| crystal | case | theory | remark | ΔE<sub>TS</sub> (vs. separated reactants) [eV] | E<sub>a</sub> from the adsorbed state [eV] |
|---|---|---|---|---|---|
| a-SiO<sub>2</sub> with a surface OH coverage of 4.1 per nm² | reaction O-[C4H12NSi]* + RuCp2 → O-Ru(C5H5)* + [C4H12NSi]C5H5 (RuCp2 = bis(cyclopentadienyl)ruthenium) at a full inhibitor layer of bis(dimethylamino)dimethylsilane (bound by SiMe2(NMe2)2 + H* → SiC4H12N* + C2H7N; 2.1 per nm²), less one molecule per cell,, 1.45 nm² surface unit cell | rev-vdW-DF2//r²SCAN+rVV10 | not checked against measurements; a higher saddle may lie on the way; from a constrained structure, not a true saddle; one patch of a glass that a learned potential made; the reference layer relaxed to a lower form; the slab has a lower form | 3.00 | 3.62 |